r²SCAN on r²SCAN+rVV10 geometries gives a C atom (bonded to 3 H and S) of intact adsorbed MeSH on hydroxylated anatase TiO2(001) surface (4.7 terminal OH/nm²) (θ = 0.78 nm⁻²) (remark: the real surface's full reconstruction is left out) a Bader charge on C in the ground state of -0.08 e, a net Bader charge of the core-ionized carbon atom, core-hole charge included of -1.13 e and an extra electrons in the adsorbate's Bader volumes with the core hole relative to the ground state (overestimate of charge transfer) of 0.16.